Crystal; Case; Functional; Remark; Minimum N-Ti distance between adsorbate N and surface Ti [Å]; Largest N-H bond length change upon adsorption [Å]
NH2/O-terminated TiN(111), the O filling every site of the would-be next N layer; molecular adsorption, coverage 1.08 nm⁻²; r2SCAN+rVV10; "an idealized termination; a bond of the surface opens"; 1.87; -0.014